Relaxed structures from a DFT study of these cases:
- an As vacancy with added 2 F near the interface of Al2O3 on As-terminated In0.5Ga0.5As(001)
- an As vacancy near the interface of Al2O3 on As-terminated In0.5Ga0.5As(001)

They can include metastable forms and reference structures, such as a clean host or a free molecule. Learned potentials proposed many of the starting structures, and made any amorphous part.

A periodic cell (Al58As55F2Ga24H4In24O81, net moment 1 μB), relaxed in r2SCAN:
248
Lattice="11.849 0 0 0 11.7451 0 -0.5169 -0.4714 31.2563" pbc="T T T"
As 0.91 0.749 0.231
As 7.925 2.062 0.221
As 4.142 4.738 0.227
As 8.107 7.757 0.256
As 10.682 4.916 0.42
H 5.254 5.765 0.373
As 0.708 6.577 0.507
As 3.462 9.386 0.649
As 9.593 9.721 0.632
In 11.815 2.803 1.551
In 5.793 8.756 1.558
Ga 2.651 11.512 1.607
Ga 8.523 0.036 1.744
In 5.731 2.982 1.695
Ga 2.64 5.772 1.919
Ga 9.013 5.996 1.873
In 11.696 8.675 1.896
As 4.105 1.357 3.021
As 10.085 1.44 3.097
As 7.401 4.466 3.115
As 4.196 7.246 3.199
As 7.25 10.221 3.211
As 1.422 4.168 3.296
As 1.402 10.194 3.32
As 10.144 7.345 3.526
In 5.663 -0.022 4.646
Ga 8.703 2.886 4.58
In 11.593 -0.049 4.672
Ga 2.853 2.792 4.683
In 5.734 5.777 4.7
Ga 2.819 8.703 4.689
In 11.732 5.701 4.783
Ga 8.659 8.821 4.774
As 1.413 1.383 6.135
As 7.326 1.431 6.083
As 4.173 4.278 6.171
As 10.028 4.296 6.165
As 1.461 7.252 6.175
As 7.291 7.304 6.169
As 4.132 10.223 6.157
As 10.04 10.261 6.208
Ga 2.758 -0.068 7.615
Ga 8.672 -0.006 7.614
In 5.773 2.851 7.649
In 11.675 2.863 7.629
Ga 2.807 5.784 7.616
Ga 8.683 5.833 7.601
In 11.675 8.739 7.613
In 5.73 8.78 7.665
As 4.131 1.398 9.089
As 10.049 1.417 9.094
As 1.413 4.367 9.089
As 7.331 4.383 9.092
As 4.134 7.265 9.092
As 10.045 7.295 9.079
As 1.406 10.229 9.088
As 7.337 10.274 9.107
Ga 2.783 2.897 10.539
Ga 8.704 2.921 10.534
Ga 2.772 8.749 10.532
In 11.649 -0.055 10.561
In 5.731 -0.031 10.596
In 5.716 5.819 10.59
In 11.637 5.827 10.554
Ga 8.713 8.802 10.565
As 1.392 1.462 11.994
As 7.309 1.519 12.019
As 10.091 4.31 12.031
As 7.321 7.324 12.004
As 1.336 7.365 11.998
As 4.169 10.169 12.011
As 4.123 4.336 12.071
As 10.081 10.258 12.077
Ga 2.766 -0.063 13.346
Ga 8.687 5.811 13.388
Ga 2.685 5.874 13.389
Ga 8.739 0.111 13.45
In -0.183 2.855 13.58
In 5.756 2.917 13.62
In -0.165 8.825 13.621
In 5.781 8.768 13.579
As 4.067 1.309 14.908
As 9.983 7.232 14.896
As 4.026 7.26 14.89
As 7.432 10.378 14.892
As 1.352 4.488 14.98
As 7.344 4.526 15.018
As 1.465 10.423 14.986
As 10.101 1.425 15.111
Ga 3.034 3.157 16.156
Ga 2.886 8.917 16.328
Ga 8.817 8.886 16.336
In 5.667 -0.128 16.422
Ga 8.704 3.018 16.433
In 5.589 5.899 16.491
In 11.511 5.858 16.53
In -0.143 -0.084 16.776
As 0.804 8.005 17.537
As 6.638 8.068 17.531
H 8.458 0.399 17.707
As 4.762 3.74 17.691
As 7.35 1.44 17.752
F 1.843 2.899 17.907
As 4.733 9.644 17.922
As 10.682 9.468 17.994
As 10.019 4.462 18.233
F 1.942 0.07 18.656
H 1.14 7.713 18.984
Al 2.857 3.773 19.173
O 9.572 11.413 19.726
Al -0.127 3.605 19.813
O 1.375 4.606 19.765
O 6.884 5.829 19.788
O 0.021 1.799 19.869
Al 6.912 7.757 19.922
Al 8.641 5.639 19.953
Al 1.596 0.886 20.078
Al 7.433 1.686 20.194
O 6.931 9.514 20.249
O 4.486 0.264 20.349
O 2.751 2.316 20.338
O 8.773 7.406 20.393
Al 10.394 0.96 20.46
O 9.127 2.251 20.492
O 3.799 5.011 20.494
Al 8.308 10.589 20.524
Al 5.591 10.722 20.597
O 6.028 2.708 20.689
Al 4.425 1.883 20.767
Al 5.434 5.634 20.796
O 7.098 0.093 20.909
Al 2.162 5.716 20.993
O 5.423 7.408 21.049
O 1.152 -0.158 21.384
O 2.626 7.409 21.389
O 11.173 3.706 21.563
O 8.757 4.878 21.581
O 0.351 6.307 21.574
Al 9.852 8.165 21.648
O -0.302 8.814 21.834
O 9.135 9.794 21.872
Al 9.327 3.233 21.986
Al 4.129 8.215 21.994
O 4.713 9.936 22.007
O 10.489 0.671 22.253
Al 6.129 3.26 22.431
O 6.227 5.052 22.351
Al 1.077 7.747 22.362
Al 0.653 10.308 22.39
O 4.316 2.61 22.471
O 1.975 4.724 22.512
O 7.758 2.479 22.598
Al 0.161 4.905 22.584
Al 2.716 3.232 22.924
Al 7.905 5.818 22.886
O 9.271 7.084 22.973
O 1.937 9.297 23.02
Al 9.73 10.79 23.195
Al 11.414 1.787 23.296
O 1.244 2.386 23.349
Al 4.765 10.896 23.556
O 5.866 0.685 23.708
O 10.074 2.918 23.652
O 4.092 7.634 23.71
O 11.391 10.639 23.816
O 8.454 -0.052 23.985
Al 7.456 1.405 23.975
O 3.521 0.442 24.127
O 1.222 7.213 24.075
O 7.073 6.981 24.205
O 6.072 3.089 24.279
O 11.429 5.081 24.286
Al 4.627 1.854 24.449
O 8.288 4.773 24.355
O 6.115 9.948 24.358
O 9.036 9.359 24.524
Al 8.792 7.637 24.605
Al 2.57 8.477 24.551
O 3.233 3.247 24.677
Al 5.388 7.119 24.776
O 3.747 9.89 24.844
Al 9.936 4.221 24.869
Al 7.702 10.374 24.946
O -0.071 1.315 24.989
Al 6.662 4.553 25.088
Al 1.468 2.299 25.249
O 5.108 5.418 25.275
Al 0.796 6 25.298
Al -0.162 -0.373 25.388
Al 3.001 -0.378 25.671
O 7.878 1.6 25.773
Al 3.61 4.567 25.852
O 2.45 5.818 25.941
O 9.548 6.879 25.944
O 1.331 10.671 25.936
Al 5.303 9.783 25.979
O 2.438 1.224 26.29
O 4.928 1.893 26.264
O 0.937 3.603 26.259
O 5.321 8.024 26.31
O 2.215 8.36 26.314
O 9.839 3.385 26.421
O 10.289 -0.045 26.47
Al 9.509 1.591 26.571
O 7.091 10.202 26.585
O 6.803 4.017 26.739
Al 6.546 2.252 26.751
O 0.276 6.629 26.879
O 4.397 11.038 26.874
Al 10.571 7.463 27.224
O 11.125 9.168 27.251
Al 1.117 9.477 27.335
Al 3.478 1.964 27.544
O 3.498 3.784 27.471
Al 2.111 6.904 27.47
Al 1.069 3.591 27.996
Al 5.184 7.548 28.043
Al 10.598 10.739 27.979
O 3.812 6.451 28.234
Al 7.665 9.951 28.25
O 9.358 1.862 28.343
Al 9.667 3.639 28.265
Al 6.737 4.772 28.339
O 6.882 1.942 28.413
O 6.567 6.508 28.428
O 8.378 8.397 28.355
O 0.431 11.051 28.379
O 1.829 2.064 28.617
Al 4.728 11.145 28.642
O 11.316 4.029 28.695
O 1.649 5.22 28.714
O 1.75 8.37 28.658
O 9.026 11.046 28.713
O 8.444 4.837 28.753
O 10.318 6.688 28.825
O 4.675 9.084 28.78
O 4.434 1.266 28.904
Al 3.594 4.828 28.991
O 6.523 11.1 29.013
Al 8.419 6.797 29.09
Al 7.986 0.739 29.199
O 5.409 4.022 29.214
O 2.942 10.972 29.159
Al 1.52 0.392 29.341
Al -0.136 5.653 29.391
Al 3.029 9.213 29.579
Al 5.66 2.281 29.69
H 9.509 9.442 30.462

A periodic cell (Al58As55F2Ga24H4In24O81, charge -1), relaxed in r2SCAN:
248
Lattice="11.849 0 0 0 11.7451 0 -0.5169 -0.4714 31.2563" pbc="T T T"
As 0.936 0.756 0.238
As 7.92 2.083 0.211
As 4.139 4.71 0.199
As 8.119 7.743 0.254
As 10.665 4.869 0.388
H 5.245 5.741 0.363
As 0.688 6.531 0.464
As 3.486 9.384 0.647
As 9.605 9.71 0.625
In 11.814 2.789 1.557
In 5.811 8.733 1.553
Ga 2.668 11.501 1.609
Ga 8.528 0.026 1.727
In 5.734 2.968 1.681
Ga 2.633 5.74 1.888
Ga 9.022 5.963 1.859
In 11.712 8.636 1.868
As 4.126 1.331 3.019
As 10.092 1.414 3.095
As 7.405 4.441 3.111
As 4.2 7.21 3.176
As 7.269 10.198 3.204
As 1.431 4.145 3.293
As 1.412 10.159 3.302
As 10.16 7.315 3.508
In 5.682 -0.054 4.646
Ga 8.71 2.858 4.577
Ga 2.865 2.756 4.674
In 5.737 5.748 4.694
Ga 2.83 8.666 4.674
In 11.608 11.66 4.66
In 11.741 5.676 4.781
Ga 8.677 8.786 4.763
As 1.438 1.334 6.13
As 7.348 1.393 6.083
As 4.152 10.177 6.145
As 4.189 4.229 6.162
As 10.044 4.258 6.16
As 1.481 7.214 6.17
As 7.31 7.263 6.159
As 10.067 10.219 6.196
Ga 8.707 -0.049 7.606
In 11.697 2.818 7.618
Ga 2.82 5.726 7.607
Ga 8.698 5.789 7.603
In 11.697 8.699 7.615
Ga 2.786 11.621 7.621
In 5.786 2.801 7.651
In 5.749 8.734 7.66
As 4.168 1.33 9.101
As 10.085 1.37 9.087
As 1.431 4.311 9.088
As 7.345 4.331 9.089
As 4.162 7.192 9.068
As 10.072 7.247 9.076
As 1.437 10.169 9.097
As 7.38 10.218 9.084
Ga 2.799 2.826 10.541
Ga 8.732 2.871 10.528
Ga 2.802 8.651 10.524
In -0.154 -0.089 10.569
In 5.803 -0.095 10.6
In 5.726 5.756 10.6
In 11.656 5.775 10.563
Ga 8.74 8.752 10.57
As 1.426 1.413 12.017
As 7.378 1.458 12.028
As 10.072 4.289 12.031
As 1.385 7.263 12.017
As 7.343 7.263 12
As 4.261 10.038 11.951
As 4.137 4.262 12.067
As 10.116 10.214 12.063
Ga 2.894 -0.168 13.248
Ga 8.673 5.779 13.447
Ga 8.802 0.055 13.492
Ga 2.676 5.724 13.464
In -0.182 2.873 13.572
In 5.793 2.865 13.603
In 5.807 8.646 13.623
In -0.145 8.747 13.583
As 4.16 1.208 14.799
As 1.598 10.281 14.828
As 4.079 7.081 14.935
As 10.013 7.205 14.914
As 7.469 10.301 14.88
As 10.176 1.391 15.124
As 1.385 4.335 15.081
As 7.329 4.444 15.074
Ga 2.467 2.323 16.268
Ga 2.939 8.806 16.276
Ga 8.964 8.956 16.331
In 5.687 -0.209 16.379
In 0.459 0.258 16.517
Ga 8.759 2.973 16.455
In 11.549 5.825 16.53
In 5.481 5.612 16.649
As 6.629 7.959 17.495
As 0.831 8.054 17.471
H 8.478 0.36 17.707
As 7.358 1.382 17.724
As 4.354 3.313 17.74
As 10.914 9.771 17.836
As 4.739 9.571 17.876
As 10.003 4.469 18.233
F 1.252 3.055 18.456
F 1.97 0.198 18.858
H 1.181 7.815 18.924
Al 2.712 3.919 19.312
Al -0.049 3.581 19.723
O 9.507 11.384 19.738
O 6.854 5.867 19.811
O 1.314 4.856 19.869
Al 8.619 5.681 19.943
Al 6.871 7.806 19.907
O -0.062 1.739 20.012
Al 7.414 1.706 20.16
O 6.849 9.568 20.228
O 4.472 0.407 20.288
Al 1.532 0.949 20.288
O 8.758 7.455 20.385
Al 10.307 0.928 20.494
O 9.094 2.248 20.483
O 3.778 5.104 20.521
Al 4.444 2.071 20.566
O 6.095 2.82 20.637
Al 8.235 10.604 20.558
Al 5.528 10.825 20.582
O 2.608 2.467 20.675
Al 5.425 5.687 20.845
O 7.051 0.139 20.928
Al 2.136 5.849 21.089
O 5.405 7.46 21.084
O 11.158 3.755 21.494
O 2.585 7.524 21.459
O 1.172 -0.091 21.601
O 8.748 4.912 21.564
O 0.302 6.391 21.692
Al 9.815 8.197 21.672
Al 9.34 3.267 21.942
O -0.356 8.88 21.907
O 9.055 9.805 21.908
Al 4.118 8.286 22.019
O 4.654 10.024 21.991
O 10.432 0.613 22.277
O 4.394 2.656 22.413
Al 6.149 3.287 22.41
O 6.233 5.092 22.379
O 1.972 4.754 22.524
Al 1.018 7.804 22.475
Al 0.597 10.345 22.505
O 7.768 2.51 22.602
Al 2.682 3.162 22.627
Al 0.152 4.9 22.567
Al 7.913 5.83 22.885
O 9.225 7.12 22.988
O 1.866 9.335 23.132
Al 9.683 10.795 23.232
Al 11.414 1.756 23.259
O 1.211 2.424 23.265
O 10.091 2.913 23.602
Al 4.74 10.954 23.558
O 5.85 0.714 23.733
O 4.082 7.691 23.73
O 11.327 10.657 23.907
O 8.414 -0.029 24.013
Al 7.438 1.446 23.979
O 3.494 0.491 24.103
O 1.215 7.221 24.164
O 6.09 3.122 24.279
O 8.312 4.782 24.34
O 11.413 5.086 24.277
O 7.055 6.952 24.27
Al 4.598 1.925 24.39
O 6.075 9.961 24.351
O 8.982 9.375 24.55
O 3.203 3.261 24.578
Al 8.76 7.652 24.632
Al 2.553 8.5 24.602
Al 9.945 4.196 24.829
Al 5.359 7.138 24.794
O 3.72 9.942 24.857
Al 7.65 10.4 24.949
O -0.032 1.364 24.965
Al 1.511 2.386 25.142
Al 6.663 4.617 25.052
O 5.082 5.433 25.256
Al 0.812 5.922 25.333
Al -0.155 -0.298 25.426
Al 2.978 -0.313 25.658
O 7.867 1.638 25.78
Al 3.584 4.564 25.779
O 2.493 5.875 25.959
O 9.533 6.926 25.974
Al 5.258 9.822 25.977
O 1.325 10.725 25.976
O 4.903 1.956 26.233
O 0.974 3.719 26.174
O 2.413 1.298 26.254
O 5.291 8.061 26.317
O 9.853 3.4 26.404
O 2.223 8.418 26.363
O 10.299 0.024 26.498
Al 9.481 1.628 26.586
O 7.043 10.24 26.59
Al 6.522 2.317 26.715
O 6.809 4.077 26.711
O 0.289 6.625 26.912
O 4.372 11.101 26.871
Al 10.596 7.495 27.212
O 11.123 9.204 27.265
O 3.47 3.818 27.438
Al 1.115 9.527 27.366
Al 3.471 2.002 27.503
Al 2.133 6.947 27.474
Al 1.093 3.64 27.932
Al 5.187 7.595 28.049
Al 10.58 10.774 27.989
Al 9.672 3.688 28.248
Al 6.74 4.818 28.31
O 3.818 6.504 28.268
Al 7.629 10.008 28.252
O 9.335 1.92 28.355
O 6.855 1.996 28.385
O 6.57 6.551 28.416
O 8.336 8.46 28.393
O 0.411 11.086 28.407
O 1.8 2.101 28.582
O 11.332 4.087 28.63
Al 4.708 11.199 28.633
O 8.447 4.884 28.732
O 1.673 5.25 28.698
O 1.735 8.403 28.689
O 9 11.099 28.702
O 10.313 6.743 28.819
O 4.674 9.136 28.777
O 4.407 1.318 28.89
Al 3.598 4.859 28.959
O 6.498 11.165 29.014
Al 8.415 6.841 29.07
Al 7.961 0.798 29.181
O 5.402 4.073 29.181
O 2.929 11.008 29.164
Al 1.512 0.439 29.334
Al -0.106 5.711 29.31
Al 3.031 9.248 29.584
Al 5.638 2.332 29.666
H 9.509 9.431 30.449

A periodic cell (Al58As55F2Ga24H4In24O81, charge -1), relaxed in r2SCAN:
248
Lattice="11.849 0 0 0 11.7451 0 -0.5169 -0.4714 31.2563" pbc="T T T"
As 0.915 0.754 0.216
As 7.92 2.068 0.213
As 4.131 4.724 0.205
As 8.098 7.744 0.245
As 10.652 4.879 0.401
H 5.243 5.749 0.373
As 0.678 6.543 0.489
As 3.456 9.38 0.638
As 9.581 9.711 0.626
In 11.795 2.786 1.553
In 5.78 8.738 1.558
Ga 2.638 11.5 1.604
Ga 8.51 0.025 1.733
In 5.715 2.966 1.684
Ga 2.62 5.75 1.899
Ga 8.996 5.972 1.86
In 11.681 8.648 1.883
As 4.09 1.341 3.015
As 10.066 1.421 3.093
As 7.379 4.449 3.108
As 4.173 7.223 3.186
As 7.236 10.209 3.202
As 1.405 4.153 3.289
As 1.381 10.174 3.307
As 10.125 7.323 3.514
In 5.642 -0.043 4.646
Ga 8.68 2.868 4.577
Ga 2.83 2.771 4.681
In 5.708 5.756 4.697
Ga 2.797 8.681 4.681
In 11.569 11.671 4.668
In 11.71 5.681 4.782
Ga 8.639 8.798 4.768
As 1.383 1.361 6.126
As 7.303 1.412 6.079
As 4.107 10.199 6.148
As 4.149 4.255 6.166
As 10.005 4.273 6.158
As 1.439 7.232 6.17
As 7.266 7.285 6.16
As 10.017 10.237 6.204
Ga 2.725 -0.095 7.61
Ga 8.646 -0.03 7.615
In 11.647 2.839 7.633
Ga 2.78 5.758 7.618
Ga 8.658 5.812 7.597
In 11.65 8.713 7.619
In 5.744 2.825 7.654
In 5.703 8.757 7.665
As 4.09 1.371 9.079
As 10.021 1.39 9.094
As 1.383 4.343 9.089
As 7.302 4.364 9.086
As 4.109 7.239 9.088
As 10.018 7.267 9.075
As 1.381 10.201 9.091
As 7.306 10.253 9.103
Ga 2.746 2.864 10.547
Ga 8.668 2.896 10.535
Ga 2.744 8.711 10.546
In 5.681 -0.062 10.592
In 11.62 -0.084 10.573
In 5.687 5.794 10.598
In 11.608 5.805 10.566
Ga 8.689 8.782 10.566
As 1.366 1.426 12.005
As 7.247 1.499 11.995
As 10.061 4.279 12.028
As 1.305 7.338 12.013
As 7.291 7.305 12.001
As 4.139 10.133 12.019
As 4.087 4.309 12.069
As 10.044 10.23 12.078
Ga 2.711 -0.13 13.377
Ga 8.699 0.115 13.429
Ga 2.652 5.84 13.406
Ga 8.662 5.792 13.385
In 11.61 2.796 13.594
In 5.72 2.895 13.623
In 5.755 8.739 13.6
In -0.175 8.837 13.649
As 4.045 1.269 14.908
As 3.988 7.234 14.909
As 9.967 7.209 14.879
As 7.421 10.347 14.889
As 1.324 4.426 14.989
As 7.304 4.515 15.014
As 10.066 1.34 15.1
As 1.385 10.452 15.051
Ga 3.01 3.1 16.181
Ga 2.823 8.91 16.327
In 5.654 -0.166 16.423
Ga 8.694 2.975 16.366
Ga 8.828 8.863 16.354
In 11.491 5.834 16.518
In 5.557 5.879 16.517
In -0.065 0.121 17.027
As 0.762 7.973 17.546
As 6.598 8.059 17.534
H 8.456 0.38 17.686
As 7.347 1.421 17.73
As 4.747 3.695 17.714
As 4.692 9.63 17.937
F 1.849 2.877 18.024
As 10.655 9.439 17.996
As 10.012 4.434 18.224
F 2.127 0.111 18.814
H 1.117 7.643 18.981
Al 2.872 3.8 19.223
O 9.583 11.426 19.725
Al -0.11 3.626 19.804
O 1.387 4.643 19.78
O 6.89 5.827 19.786
O 0.06 1.823 19.946
Al 8.651 5.641 19.94
Al 6.92 7.765 19.914
Al 1.635 0.929 20.181
Al 7.461 1.688 20.162
O 6.939 9.524 20.238
O 4.51 0.307 20.374
O 8.766 7.406 20.405
Al 10.412 0.968 20.451
O 9.146 2.257 20.489
O 2.761 2.392 20.51
O 3.815 5.037 20.511
Al 8.319 10.593 20.511
Al 5.596 10.737 20.569
O 6.084 2.74 20.687
Al 4.48 1.926 20.772
Al 5.456 5.646 20.808
O 7.112 0.104 20.893
Al 2.171 5.752 21.002
O 5.444 7.417 21.063
O 2.639 7.44 21.397
O 1.178 -0.111 21.481
O 11.178 3.746 21.553
O 8.769 4.884 21.573
O 0.366 6.333 21.588
Al 9.863 8.181 21.634
O -0.292 8.837 21.849
O 9.138 9.805 21.871
Al 9.355 3.245 21.977
Al 4.149 8.234 21.991
O 4.723 9.954 21.995
O 10.493 0.661 22.249
Al 6.185 3.278 22.435
O 6.255 5.07 22.364
Al 1.087 7.768 22.376
Al 0.658 10.322 22.424
O 4.393 2.625 22.49
O 1.997 4.743 22.51
O 7.798 2.489 22.612
Al 0.184 4.918 22.581
Al 2.735 3.213 22.81
Al 7.939 5.831 22.876
O 9.289 7.101 22.972
O 1.943 9.311 23.041
Al 9.741 10.809 23.185
Al 11.445 1.777 23.272
O 1.261 2.404 23.304
Al 4.785 10.916 23.542
O 10.112 2.915 23.641
O 5.892 0.694 23.722
O 4.109 7.653 23.71
O 11.389 10.646 23.839
O 8.47 -0.041 23.994
Al 7.479 1.42 23.984
O 3.54 0.463 24.107
O 1.241 7.222 24.086
O 7.093 6.973 24.223
O 6.119 3.104 24.29
O 8.328 4.784 24.346
O 11.446 5.093 24.282
O 6.127 9.95 24.346
Al 4.645 1.884 24.419
O 9.043 9.365 24.527
O 3.237 3.259 24.628
Al 8.81 7.645 24.605
Al 2.589 8.489 24.553
Al 5.402 7.131 24.773
O 3.762 9.912 24.837
Al 9.966 4.213 24.855
Al 7.71 10.382 24.936
O -0.019 1.329 24.966
Al 6.692 4.59 25.073
Al 1.512 2.334 25.2
O 5.121 5.428 25.262
Al 0.82 5.994 25.299
Al -0.137 -0.344 25.391
Al 3.018 -0.351 25.654
O 7.898 1.613 25.781
Al 3.62 4.57 25.813
O 2.48 5.84 25.937
O 1.353 10.692 25.937
O 9.563 6.9 25.952
Al 5.312 9.801 25.967
O 4.939 1.923 26.246
O 0.967 3.635 26.225
O 2.455 1.252 26.268
O 5.331 8.042 26.304
O 2.238 8.382 26.316
O 9.865 3.396 26.419
O 10.322 -0.007 26.476
Al 9.52 1.611 26.581
O 7.097 10.219 26.576
Al 6.558 2.285 26.732
O 6.829 4.048 26.726
O 0.299 6.641 26.88
O 4.411 11.062 26.864
Al 10.597 7.483 27.215
O 11.143 9.189 27.248
Al 1.138 9.499 27.332
O 3.508 3.803 27.449
Al 3.495 1.984 27.521
Al 2.138 6.923 27.461
Al 1.094 3.612 27.966
Al 5.202 7.571 28.036
Al 10.616 10.76 27.978
O 3.831 6.475 28.236
Al 7.675 9.977 28.24
Al 9.686 3.663 28.265
Al 6.754 4.796 28.325
O 9.369 1.889 28.351
O 6.89 1.97 28.397
O 6.585 6.531 28.413
O 8.385 8.424 28.362
O 0.451 11.068 28.377
O 1.84 2.082 28.598
Al 4.741 11.169 28.63
O 11.341 4.055 28.672
O 8.462 4.863 28.741
O 1.674 5.24 28.695
O 1.765 8.388 28.655
O 9.037 11.071 28.7
O 10.336 6.713 28.816
O 4.691 9.107 28.774
O 4.444 1.289 28.888
Al 3.612 4.844 28.971
O 6.534 11.126 29.003
Al 8.434 6.818 29.078
Al 7.993 0.766 29.19
O 5.422 4.049 29.198
O 2.96 10.992 29.158
Al 1.537 0.414 29.333
Al -0.104 5.681 29.355
Al 3.046 9.231 29.575
Al 5.668 2.306 29.677
H 9.497 9.437 30.455

A periodic cell (Al58As55F2Ga24H4In24O81, net moment 1 μB), relaxed in r2SCAN:
248
Lattice="11.849 0 0 0 11.7451 0 -0.5169 -0.4714 31.2563" pbc="T T T"
As 0.917 0.75 0.241
As 7.926 2.073 0.219
As 4.145 4.732 0.224
As 8.113 7.754 0.258
As 10.686 4.911 0.411
H 5.255 5.762 0.371
As 0.711 6.57 0.496
As 9.6 9.72 0.629
As 3.473 9.389 0.659
In 11.819 2.805 1.548
In 5.806 8.751 1.552
Ga 2.662 11.514 1.608
Ga 8.528 0.037 1.735
In 5.738 2.983 1.687
Ga 2.643 5.767 1.912
Ga 9.021 5.991 1.869
In 11.707 8.67 1.884
As 4.119 1.353 3.016
As 10.092 1.439 3.093
As 7.407 4.462 3.112
As 4.203 7.24 3.192
As 7.261 10.218 3.204
As 1.428 4.164 3.293
As 1.411 10.187 3.314
As 10.155 7.342 3.516
In 5.676 -0.027 4.639
Ga 8.71 2.883 4.574
In 11.606 -0.052 4.66
Ga 2.863 2.782 4.67
In 5.74 5.772 4.694
Ga 2.828 8.695 4.68
In 11.739 5.699 4.774
Ga 8.669 8.815 4.76
As 1.434 1.371 6.128
As 7.338 1.423 6.078
As 4.145 10.215 6.147
As 4.18 4.263 6.157
As 10.038 4.291 6.158
As 1.47 7.244 6.168
As 7.304 7.295 6.159
As 10.054 10.255 6.189
Ga 2.78 -0.079 7.613
Ga 8.694 -0.015 7.596
In 5.777 2.838 7.636
In 11.695 2.857 7.608
Ga 2.813 5.763 7.597
Ga 8.692 5.825 7.593
In 11.682 8.735 7.596
In 5.743 8.771 7.65
As 4.157 1.381 9.1
As 10.078 1.408 9.071
As 1.424 4.353 9.085
As 7.333 4.369 9.077
As 4.147 7.239 9.059
As 10.057 7.291 9.068
As 1.415 10.219 9.075
As 7.364 10.259 9.085
Ga 2.791 2.878 10.538
Ga 8.725 2.908 10.495
In 11.649 5.826 10.542
Ga 2.779 8.711 10.487
In -0.165 -0.044 10.553
In 5.79 -0.042 10.59
In 5.716 5.803 10.576
Ga 8.722 8.79 10.557
As 4.215 10.104 11.928
As 1.403 1.465 12.014
As 7.394 1.496 12.013
As 10.054 4.336 11.997
As 1.358 7.344 11.99
As 7.323 7.308 11.995
As 4.127 4.326 12.061
As 10.103 10.26 12.054
Ga 2.854 -0.117 13.245
Ga 2.668 5.829 13.412
Ga 8.656 5.806 13.412
Ga 8.809 0.093 13.486
In -0.223 2.926 13.543
In 5.818 2.926 13.553
In 5.764 8.717 13.569
In -0.175 8.802 13.577
As 4.187 1.263 14.743
As 7.412 10.366 14.846
As 4.037 7.19 14.911
As 9.986 7.23 14.896
As 1.555 10.343 14.88
As 1.338 4.465 14.999
As 7.335 4.49 15.054
As 10.179 1.431 15.152
Ga 2.666 2.652 16.109
Ga 2.926 8.883 16.324
Ga 8.749 8.878 16.271
In 5.672 -0.138 16.386
In 0.736 0.674 16.376
Ga 8.749 3.017 16.459
In 5.46 5.697 16.547
In 11.503 5.866 16.55
As 10.899 9.932 17.354
As 6.606 7.971 17.51
As 0.759 8.123 17.497
As 4.414 3.485 17.649
H 8.471 0.396 17.733
As 7.353 1.425 17.739
As 4.755 9.623 17.895
As 10.016 4.459 18.245
F 1.248 3.074 18.379
F 1.889 0.157 18.694
H 0.938 8.047 19
Al 2.742 3.864 19.283
Al -0.019 3.549 19.71
O 9.609 11.278 19.735
O 6.879 5.845 19.809
O 1.347 4.796 19.885
Al 6.898 7.767 19.922
O -0.044 1.713 19.954
Al 8.645 5.654 19.954
Al 1.552 0.9 20.172
Al 7.401 1.691 20.182
O 6.893 9.523 20.232
O 4.48 0.318 20.309
O 8.794 7.431 20.377
Al 10.343 0.883 20.474
O 9.102 2.19 20.479
O 2.668 2.375 20.474
O 3.801 5.051 20.533
Al 8.283 10.563 20.543
Al 5.567 10.759 20.591
Al 4.408 1.949 20.71
O 6.032 2.747 20.671
Al 5.44 5.651 20.837
O 7.09 0.095 20.898
Al 2.17 5.795 21.091
O 5.42 7.426 21.076
O 2.606 7.478 21.444
O 1.197 -0.16 21.475
O 11.179 3.702 21.497
O 8.763 4.876 21.569
O 0.31 6.361 21.676
Al 9.834 8.16 21.688
Al 9.352 3.223 21.938
O -0.334 8.852 21.869
O 9.073 9.769 21.914
Al 4.132 8.245 22.024
O 4.694 9.973 22.005
O 10.469 0.6 22.267
Al 6.136 3.257 22.431
O 6.239 5.054 22.37
Al 1.04 7.78 22.445
O 4.339 2.619 22.457
Al 0.627 10.325 22.455
O 7.764 2.479 22.589
O 1.972 4.745 22.557
Al 0.144 4.881 22.562
Al 2.706 3.213 22.856
Al 7.917 5.79 22.897
O 9.234 7.08 22.992
O 1.898 9.316 23.096
Al 9.707 10.765 23.227
Al 11.418 1.747 23.272
O 1.234 2.382 23.315
O 10.09 2.895 23.608
Al 4.758 10.913 23.569
O 5.863 0.692 23.712
O 4.089 7.651 23.732
O 11.359 10.624 23.874
O 8.438 -0.057 24.006
Al 7.456 1.413 23.974
O 3.516 0.453 24.131
O 1.213 7.225 24.142
O 6.081 3.096 24.283
O 11.423 5.061 24.279
O 7.059 6.927 24.261
Al 4.621 1.871 24.438
O 8.306 4.747 24.351
O 6.099 9.947 24.367
O 3.218 3.241 24.646
Al 8.765 7.623 24.637
Al 2.559 8.484 24.595
O 9.006 9.345 24.551
Al 9.948 4.178 24.844
Al 5.368 7.11 24.803
O 3.738 9.903 24.861
O -0.057 1.316 24.976
Al 7.68 10.375 24.963
Al 6.664 4.579 25.079
Al 1.476 2.316 25.216
O 5.088 5.407 25.278
Al 0.796 5.955 25.316
Al -0.16 -0.358 25.419
Al 2.992 -0.363 25.679
O 7.872 1.606 25.776
Al 3.592 4.553 25.836
O 2.461 5.828 25.957
O 9.536 6.884 25.973
Al 5.284 9.789 25.991
O 1.33 10.68 25.966
O 0.948 3.633 26.231
O 2.426 1.243 26.284
O 4.917 1.912 26.258
O 5.308 8.029 26.325
O 9.85 3.37 26.411
O 2.229 8.377 26.358
O 10.291 -0.029 26.491
Al 9.493 1.59 26.585
O 7.068 10.21 26.6
Al 6.537 2.272 26.739
O 6.808 4.035 26.731
O 0.279 6.616 26.897
O 4.387 11.056 26.884
Al 10.582 7.464 27.228
O 11.123 9.171 27.265
Al 1.116 9.486 27.364
Al 3.471 1.968 27.539
O 3.482 3.785 27.469
Al 2.114 6.908 27.483
Al 1.075 3.6 27.977
Al 10.586 10.74 27.994
Al 5.182 7.556 28.058
Al 9.666 3.649 28.254
Al 6.737 4.782 28.333
O 3.811 6.461 28.257
Al 7.646 9.965 28.264
O 9.344 1.877 28.352
O 6.867 1.951 28.402
O 6.566 6.516 28.434
O 8.358 8.414 28.379
O 0.418 11.054 28.401
O 1.814 2.068 28.61
Al 4.717 11.156 28.65
O 11.318 4.042 28.672
O 8.445 4.846 28.748
O 1.654 5.22 28.717
O 1.735 8.369 28.688
O 9.012 11.059 28.717
O 10.314 6.701 28.832
O 4.67 9.095 28.79
O 4.419 1.276 28.909
Al 3.592 4.83 28.987
O 6.509 11.116 29.028
Al 8.417 6.806 29.086
Al 7.974 0.755 29.197
O 5.405 4.031 29.205
O 2.931 10.975 29.166
Al 1.513 0.401 29.346
Al -0.13 5.663 29.371
Al 3.025 9.216 29.589
Al 5.651 2.292 29.682
H 9.512 9.436 30.456
